{"formula": "wurtzite AlN", "case": "boron–carbon complex (B_Al–C_N), charge +2, spin 1/2, about Cs symmetry, nucleus: N with 1 B at 1.51 Å and 3 Al at 1.92 to 2.00 Å, 2.57 Å from the atom with the most spin, mean of 2 alike", "xc": "HSE06 hybrid DFT", "nitrogen-14 hyperfine interaction tensor eigenvalue closest to zero [MHz]": 4.10, "principal component of A(¹⁴N) with the second-largest magnitude [MHz]": 4.16, "principal ¹⁴N hyperfine coupling constant of largest magnitude [MHz]": 8.43, "core polarisation term of the ¹⁴N isotropic HFCC [MHz]": -1.22}